r2SCAN gives the (111) surface of Rb2OsBr6 [Fm-3m] (6.0 Å film) an average DOS within approximately ±0.2 eV of the Fermi level of 0.487 states/eV per atom, a spin polarization around the Fermi energy of -100 % and a highest spin magnetic moment among all atomic sites of 1.252 μ_B.
revPBE gives the FeO(101) surface [P42/mmc] (9.7 Å slab) (remark: not the ground state) an average DOS within approximately ±0.2 eV of the Fermi level of 0.725 states/eV per atom, a spin polarization around the Fermi energy of -79.74 % and a highest spin magnetic moment among all atomic sites of 3.070 μ_B.
PBE gives a (10-10)-oriented film of Ru (thickness ≈ 9 Å, Pd substituted for the outermost Ru) an average DOS within approximately ±0.2 eV of the Fermi level of 1.214 states/eV per atom.
LDA gives the L12 Ni3Pt(111) surface (8.4 Å slab) an average DOS within approximately ±0.2 eV of the Fermi level of 1.905 states/eV per atom, a spin polarization around the Fermi energy of -65.77 % and a highest spin magnetic moment among all atomic sites of 0.687 μ_B.
LDA gives ScLa3 [P63/mmc] an average DOS within approximately ±0.2 eV of the Fermi level of 1.445 states/eV per atom.
RPBE predicts that a (111)-oriented film of Sr3Ca (~14 Å thick) (remark: doubtful) has an average DOS within approximately ±0.2 eV of the Fermi level of 1.288 states/eV per atom.
PBEsol gives the HfTi2CN2(110) surface [I4/mmm] (8.8 Å slab) an average DOS within approximately ±0.2 eV of the Fermi level of 0.300 states/eV per atom.
r2SCAN gives NbTaC [P3m1] an average DOS within approximately ±0.2 eV of the Fermi level of 0.255 states/eV per atom.
RPBE gives Hf2CrN3 [P-3m1] an average DOS within approximately ±0.2 eV of the Fermi level of 0.324 states/eV per atom, a spin polarization around the Fermi energy of -5.38 % and a highest spin magnetic moment among all atomic sites of 2.130 μ_B.
PBEsol+U predicts that the corundum V2O3(0001) surface (4.7 Å slab) has an average DOS within approximately ±0.2 eV of the Fermi level of 0.514 states/eV per atom.
r2SCAN gives the (100) surface of TiPtSi2 [Pmn21] (8.1 Å film) an average DOS within approximately ±0.2 eV of the Fermi level of 0.419 states/eV per atom.
r2SCAN gives the (11-20) surface of HfMoN2 [P-6m2] (8.9 Å film) an average DOS within approximately ±0.2 eV of the Fermi level of 0.578 states/eV per atom.
PBE predicts that the Bi3Se2S(11-20) surface [P-3m1] (6.8 Å slab) (remark: doubtful) has an average DOS within approximately ±0.2 eV of the Fermi level of 0.561 states/eV per atom.
r2SCAN predicts that a (10-10) slab of palladosilicide (Pd2Si) (5.6 Å slab) (remark: doubtful) has an average DOS within approximately ±0.2 eV of the Fermi level of 0.294 states/eV per atom.
r²SCAN+rVV10 predicts that a 2D slab of Mn2SbPSe6 [R3] (2-layer-thick film) has an average DOS within approximately ±0.2 eV of the Fermi level of 0.294 states/eV per atom, a spin polarization around the Fermi energy of 98.73 % and a highest spin magnetic moment among all atomic sites of 4.047 μ_B.
PBEsol predicts that Cu2NiPt [C2/m] has an average DOS within approximately ±0.2 eV of the Fermi level of 0.632 states/eV per atom.
RPBE gives a (110)-oriented film of InN (thickness ≈ 8 Å, Al substituted for the outermost In) an average DOS within approximately ±0.2 eV of the Fermi level of 0.245 states/eV per atom.
PBE predicts that Ga8LaNa [C2/m] has an average DOS within approximately ±0.2 eV of the Fermi level of 0.234 states/eV per atom.
r2SCAN gives a (110)-oriented film of AlRu (~11 Å thick) an average DOS within approximately ±0.2 eV of the Fermi level of 0.935 states/eV per atom.
revPBE predicts that the MnNb(10-10) surface [R-3m] (6.0 Å slab) (remark: doubtful) has an average DOS within approximately ±0.2 eV of the Fermi level of 1.240 states/eV per atom.
LDA predicts that BiIn [P63/mmc] has an average DOS within approximately ±0.2 eV of the Fermi level of 0.601 states/eV per atom.
r2SCAN predicts that the (100) surface of TiSi [Cmmm] (10.9 Å film) has an average DOS within approximately ±0.2 eV of the Fermi level of 0.573 states/eV per atom.
PBE predicts that a (111) film of Zr3Al (about 8 Å thick, with Mg for the outermost Al) has an average DOS within approximately ±0.2 eV of the Fermi level of 1.580 states/eV per atom.
revPBE gives the Ag(110) surface (5.7 Å slab) (remark: doubtful) an average DOS within approximately ±0.2 eV of the Fermi level of 0.304 states/eV per atom.